Computed values

## ZnMg7S8 [Cmmm], substitutional Bi on the Mg site (BiMg) (site 1 of 4), 1 in 21
LDA results
remark: doubtful: it includes the strain energy of another functional's geometry
substitution energy: 4.10 eV

## AgGaSeS [P-4], Zn substituting for Ga (next to 4 S), 1 in 8
PBEsol results
substitution energy: 0.77 eV

## MoNbS2Se2 [P-6m2], substitutional As on the Se site (AsSe), 1 in 8
PBE+D3(BJ) results
substitution energy: 1.49 eV

## SnNi3 [P63/mmc], substitutional Cd on the Sn site (CdSn), 1 in 6
PBEsol results
substitution energy: 1.19 eV